Simulation summary

Crystal & Symmetry & System & Theory & Computed energy gap [eV] & experimental value \\
\hline
P₄S₃Se₃ & Cm & - & DFT (r2SCAN) & 0.00 & - \\
CoNi₂Si₆ & I4/mmm & uniaxial strain ∥ [100]: +1% & DFT (r2SCAN) & 0.00 & - \\
ScGe2SbTe5 & P3m1 & - & hybrid DFT (HSE06) & 0.62 & - \\
Tl2Ga2Se3Te & P3m1 & - & DFT (LDA) & 0.00 & - \\
NiAl₅ & C2/m & -4.5% uniaxial deformation along [100], cell otherwise fixed & DFT (PBE) & 0.00 & - \\
Al3Pd2 & P-3m1 & on the lattice of Al3Ni2 & DFT (PBE) & 0.00 & - \\
Al2Cu & P-3m1 & +2% biaxial strain in the (0001) plane & DFT (LDA) & 0.00 & unstrained Al2Cu (Al2Cu type, I4/mcm): band gap = 0 eV (a metal, no gap) \\
In₅AlN₆ & Pmm2 & - & B3LYP & 1.22 & - \\